Calculated properties

bare Ru(0001) slab, H2 adsorbed on a full inhibitor layer of butylphosphonic acid (bound by BuPO3H2 → PC4H10O3* + ½ H2; 5.7 per nm²), slab cell with a surface area of 1.57 nm²
functional: r2SCAN+rVV10
remark: includes a rearrangement of the surface
shortest distance from the molecule's H to the surface's Ru: 1.73 Å
Δd/d0 of the molecule's most elongated H-H bond upon adsorption: 17 %
sum of the Bader net atomic charges over the adsorbed molecule: 0.01 e